First-principles data

compound & system & method & remark & result \\
\hline
N$_2$H$_4$* → 2 NH$_2$* on PF$_3$-precovered Mo(110) (3.6 PF$_3$/nm²) & cell cross-section 1.12 nm^2 & harmonic transition-state theory on rev-vdW-DF2 & this method missed its lab check on clean surfaces' barriers & log10 of the forward rate constant in s⁻¹ at 200 °C 9.8; log10 of the forward rate constant in s⁻¹ at 300 °C 10.5; log10 of the forward rate constant in s⁻¹ at 400 °C 10.9; log10 of the backward rate constant in site⁻¹ s⁻¹ at 300 °C and unit coverages -10.8 \\
reaction Rh(Cp)* → Rh(cyclo[CCHCHCHCH])* + H* on Rh(100) & - & harmonic transition-state theory on optB88-vdW//rev-vdW-DF2 & the same calculation in rev-vdW-DF2 missed its lab check on barriers & log10 of the forward rate constant in s⁻¹ at 200 °C 4.0; log10 of the forward rate constant in s⁻¹ at 300 °C 5.4; log10 of the forward rate constant in s⁻¹ at 400 °C 6.4 \\
surface reaction IrF$_6$(ads) + B(ads) → IrF$_5$(ads) + BF(ads) on Ir(111) bearing 21.3 preadsorbed B per nm² & cell cross-section 1.03 nm^2 & harmonic transition-state theory on rev-vdW-DF2 & this method missed its lab check on clean surfaces' barriers; the surface itself rearranges; an adsorbed state may be short-lived; the search may have missed a lower arrangement of the layer; the barrier may be too low, as DFT didn't follow the whole path; only an estimate, as no saddle converged; may be too fast, as any rise to the separated fragments isn't counted & log10 of the forward rate constant in site⁻¹ s⁻¹ at 200 °C and unit coverages 1.3; log10 of the forward rate constant in site⁻¹ s⁻¹ at 300 °C and unit coverages 3.2; log10 of the forward rate constant in site⁻¹ s⁻¹ at 400 °C and unit coverages 4.5 \\
decomposition of SiCl$_2$I$_2$* into SiCl$_2$I* and I* over Ni/Si-terminated NiSi(010) (lattice constants ordered b < a < c) & - & harmonic transition-state theory on rev-vdW-DF2 & this method missed its lab check on barriers & log10 of the forward rate constant in s⁻¹ at 200 °C 10.8; log10 of the forward rate constant in s⁻¹ at 300 °C 11.1; log10 of the forward rate constant in s⁻¹ at 400 °C 11.4; log10 of the backward rate constant in site⁻¹ s⁻¹ at 300 °C and unit coverages -1.4; log₁₀ of the surface reaction probability per collision from the gas phase at 300 °C 0.0 \\